Crystal	Space group	Theory	Remark	Mean Fermi velocity [10⁵ m/s]
CsCl-type PdMg	Pm-3m	WC	doubtful	6.499